DFT results

When a C atom (bonded to H and 2 C, and to Ru of the surface; one of 2 alike) of intact adsorbed pyrrole on pristine RuAl (110) facet (θ = 1.00 nm⁻²) is calculated with RPBE ΔSCF on r2SCAN+rVV10 geometries (remark: not checked against measurements), the core-level C 1s binding-energy shift (relative to C bonded to H and 2 C in gaseous pyrrole, after adding the adsorbate-free surface's work function) is -1.08 eV.

When a C atom (in C2H5Al; bonded to 3 H and Al) of the adsorbed product of the step O-AlMe2* + H → O-AlMe(CH2)* + H2 (earlier: AlMe3 monomer binds at O-H and loses Me as CH4) on α-cristobalite SiO2(101) with 4.9 single silanols per nm² (coverage 0.61 per nm²) is calculated with PBEsol ΔSCF on r2SCAN+rVV10 geometries (remark: not checked against measurements; the product may have lower forms), the chemical shift of the carbon 1s binding energy relative to carbon bound to 3 H and Al in vapour-phase trimethylaluminium is -0.27 eV.

We ran RPBE ΔSCF on r2SCAN+rVV10 geometries on a C atom (bonded to 2 H and 2 C) of intact adsorbed (2,4-dimethylpentadienyl)(ethylcyclopentadienyl)ruthenium on Ru(0001), with a quarter layer of O in hcp hollows (2×2) (coverage 0.99 per nm²) (remark: not checked against measurements; the hole is probably overscreened in this small cell) and found that its core-level C 1s binding-energy shift (relative to C bonded to 2 H and 2 C in gaseous Ru(EtCp)(dmpd), after adding the adsorbate-free surface's work function) is -0.08 eV.

We ran HSE06 ΔSCF on r2SCAN+rVV10 geometries on a C atom (in CHO2; bonded to H and 2 O) of reacted HCOOH (split into CHO2 (on Al) and H (on O)) on pristine (0001) facet of α-phase Al$_2$O$_3$ (θ = 0.73 nm⁻²) (remark: not checked against measurements; other products may be lower; less sure, as electrons probably drifted into a level that the hole pulls down) and found that its C 1s BE relative to that of C coordinated to H and 2 O in HCOOH vapor is -2.15 eV.

When a C atom (bonded to H and 2 C, and to Co of the surface; one of 2 alike) of intact adsorbed CpH on clean Si-Co-Si trilayer-terminated CoSi$_2$(111) (θ = 0.91 nm⁻²) is calculated with PBEsol ΔSCF on r2SCAN+rVV10 geometries (remark: not checked against measurements), the core-level C 1s binding-energy shift (relative to C bonded to H and 2 C in gaseous CpH, 1.35 and 1.46 Å from its heavy neighbours, after adding the adsorbate-free surface's work function) is -1.06 eV.

We ran r2SCAN ΔSCF on the C-vacancy pair ($\mathrm{C_{N}}$–$\mathrm{V_{N}}$) in β-silicon nitride (charge +2, on the N site with 3 Si at 1.73 Å and the N site with 3 Si at 1.73 to 1.74 Å, atom: C with 3 Si at 1.68 to 1.78 Å, part of the defect) (remark: such values missed their lab check) and found that its C 1s core-level shift with respect to C_Si in the 0 charge state is -6.57 eV, its initial-state contribution to the C 1s core-level shift relative to substitutional C on the Si site in charge state 0 is -6.20 eV and its final-state relaxation contribution to the C 1s BE shift (reference: C on the Si sublattice at charge 0) is -0.37 eV.

We ran r2SCAN ΔSCF on r2SCAN+rVV10 geometries on a C atom (in C4H10Al; bonded to 3 H and C; one of 2 alike) of reacted AlEt3 (split into C4H10AlCl (with Cl from the slab, with no bond to the surface) and C2H5 (on Si)) on Si(100)-(2×1), with one Cl on each dimer atom (coverage 0.85 per nm²) (remark: not checked against measurements; other products may be lower) and found that its C 1s XPS chemical shift vs. C bonded to 3 H and one C in gaseous triethylaluminium is -0.92 eV, its initial-state part of the C 1s shift (relative to C bonded to 3 H and C in gaseous AlEt3) is 0.19 eV and its final-state (screening) part of the C 1s shift (relative to C bonded to 3 H and C in gaseous AlEt3) is -1.11 eV.

When a C atom (in C2H5S; bonded to 3 H and C) of reacted EtSH (split into C2H5S (on Ta) and H (on Ta)) on bare Ta(110) (coverage 0.81 per nm²) is calculated with RPBE ΔSCF on r2SCAN+rVV10 geometries (remark: not checked against measurements; other products may be lower), the core-level C 1s binding-energy shift (relative to C bonded to 3 H and C in gaseous EtSH, after adding the adsorbate-free surface's work function) is -1.01 eV.